Simulation summary

[r²SCAN] post-perovskite CaO3Rh: √⟨u_a²⟩ of Ca at 298 K = 0.066 angstrom, rms vibrational amplitude of Ca in the b direction at 298 K = 0.077 angstrom, 298 K rms displacement ⟨u_c²⟩^(1/2) of calcium atoms = 0.082 angstrom, √⟨u_a²⟩ of Rh at 298 K = 0.049 angstrom, rms vibrational amplitude of Rh in the b direction at 298 K = 0.055 angstrom, 298 K rms displacement ⟨u_c²⟩^(1/2) of rhodium atoms = 0.053 angstrom
[HSE06 + spin-orbit coupling] Ag2Se4SnSr (space group I222): Sa (undoped, 300 K) = -280 μV K⁻¹, Sa (undoped, 600 K) = -155 μV K⁻¹, Sa (undoped, 900 K) = -99 μV K⁻¹, intrinsic Sbb(300 K) = 152 μV K⁻¹, intrinsic Sbb(600 K) = 131 μV K⁻¹, intrinsic Sbb(900 K) = 142 μV K⁻¹
[HSE06] CuAlTe2 (copper aluminum ditelluride) (space group I-42d), Al 2p3/2 level: BE relative to the VBM = 73.60 eV
[r2SCAN+U] ZnNiP4O12 (space group C2/c) (remark: without LO-TO splitting): maximum zone-center phonon frequency (no LO-TO splitting) = 1339 cm-1
[r²SCAN] O6Rh2Te (space group P42/mnm): B = 230 GPa
[r2SCAN+U] CrDyO6Te (space group P-31c), for T = 600 K: third-order anharmonic force in classically sampled thermal configurations as a percent of the harmonic force = 19, percentage contribution of four-phonon processes to the scattering of heat-carrying phonons = 7, Wigner coherence term as a percentage of total κL = 7
[HSE06 + spin-orbit coupling] PbSe2 (lead diselenide) (space group Pa-3), electrons as charge carriers: max. power factor/τ (T = 300 K) = 23 ×10¹⁰ W/(m K² s), max. power factor/τ (T = 600 K) = 35 ×10¹⁰ W/(m K² s), max. power factor/τ (T = 900 K) = 42 ×10¹⁰ W/(m K² s)
[r²SCAN] AgAlTeS (space group Cc): refractive index for light polarized at θ = 28° from z and φ = 180° from x = 2.502, refractive index nb (E ∥ b) = 2.580, refractive index for light polarized at θ = 62° from z and φ = 0° from x = 2.595